Calculated properties

hafnium titanate [#30], neutral vacancy on the titanium sublattice, pure-element reservoirs, 24-atom supercell | DFT (r2SCAN) | formation enthalpy: 16.6 eV
NbMoCo<sub>4</sub> intermetallic [#187], neutral vacancy on the niobium sublattice, pure-element reservoirs, 36-atom supercell | DFT-PBEsol (remark: doubtful: the cells may be in different spin or electronic states, so their differences needn't come from the stated change) | formation enthalpy: 3.6 eV